| Formula | Symmetry | Theory | CBM effective mass [m₀] |
|---|---|---|---|
| Hf4BaN6 | Cmcm, no. 63 | r²SCAN | 0.73 |